Simulation summary

With HSE, we obtain for Ba5AlIr2O11 (Pnma, No. 62) a theoretical lowest direct bandgap of 1.40 eV. Calculations on BaCdOS (P63mc, No. 186) with HSE yield a theoretical lowest direct bandgap of 3.03 eV and a theoretical electronic band gap Eg with SOC included of 3.02 eV. With HSE, we obtain for Cs2Rb3InCl6 (C2/m, No. 12) a theoretical lowest direct bandgap of 4.54 eV and a theoretical electronic band gap Eg with SOC included of 4.37 eV. With HSE, we obtain for TlCuZrSe2S (Cmcm, No. 63) a theoretical lowest direct bandgap of 1.23 eV, a theoretical electronic band gap Eg with SOC included of 1.20 eV and a theoretical lowest direct energy gap with spin–orbit effects of 1.20 eV. With HSE, we obtain for olivine Lu2ZnS4 a theoretical lowest direct bandgap of 3.35 eV and a theoretical electronic band gap Eg with SOC included of 3.31 eV. In the lab, it shows a band gap of 3.7 eV (olivine type). With HSE, we obtain for Sr2CoRhO5 (Cmc21) a theoretical lowest direct bandgap of 2.18 eV. Calculations on KMgAlBr6 (P-31c, No. 163) with HSE yield a theoretical lowest direct bandgap of 5.11 eV and a theoretical electronic band gap Eg with SOC included of 4.97 eV. Calculations on Cs2SF6 (P-3m1, No. 164) with HSE yield a theoretical lowest direct bandgap of 5.27 eV and a theoretical electronic band gap Eg with SOC included of 4.96 eV. Calculations on NaTl2TmF6 (C2/m, No. 12) with HSE (remark: 4f levels left out) yield a theoretical lowest direct bandgap of 5.56 eV, a theoretical electronic band gap Eg with SOC included of 5.37 eV and a theoretical lowest direct energy gap with spin–orbit effects of 5.37 eV. With HSE, we obtain for CaYCuS3 (Pnma) a theoretical lowest direct bandgap of 2.09 eV and a theoretical electronic band gap Eg with SOC included of 2.09 eV. With GW (G0W0@r2SCAN), we obtain for Ca4Bi2O9 (P-3c1, No. 165) a theoretical lowest direct bandgap of 3.66 eV, a VBM quasiparticle weight Z of 0.73, a quasiparticle weight at the conduction band minimum of 0.79, a theoretical electronic band gap Eg with SOC included of 3.62 eV and a theoretical lowest direct energy gap with spin–orbit effects of 3.69 eV. Calculations on BaCo(CO3)F2 (P63, No. 173) with HSE yield a theoretical lowest direct bandgap of 5.10 eV.